Calculated properties

MACE-MPA-0 (machine-learned potential) gives rhombohedral NiFe$_5$Cr [R3m, rhombohedral] an elastic stiffness c11 of 206.5 GPa, an elastic stiffness c12 of 83.38 GPa, an elastic stiffness c13 of 52.78 GPa, an elastic stiffness c33 of 247.7 GPa and an elastic stiffness c44 of 28.74 GPa.
HSE06 predicts that monoclinic TlSeS [P2$_1$/c, monoclinic] has an average volume per atom of 30 A^3/atom.
DSH predicts that MgZnBiSbN4 [Pc] has a calculated electronic band gap of 1.7 eV.
PBEsol gives hexagonal InCuGd [P$\bar{6}$2m, hexagonal] a total magnetic moment per atom of 2.4 Bohr magnetons per atom.
PBEsol gives Mg2MnSe3 [Imm2] (spins up-up-down) a total magnetic moment per atom of 0.3 Bohr magnetons per atom.
PBEsol gives rhombohedral Al$_4$Ca$_2$SrO$_9$ [R32, rhombohedral] a hole eff. mass (directional harmonic avg.) of 2.408 m_0.
PET-OMat-S (machine-learned potential) predicts that Ta2W3Ru4 [P-3m1] (remark: without LO-TO splitting) has an ω$_{max}$(Γ) of 193 cm-1.
PBEsol gives rhombohedral TiHf$_4$C$_5$ [R$\bar{3}$m, rhombohedral] a ΔE$_f$ of -1.0 eV/atom.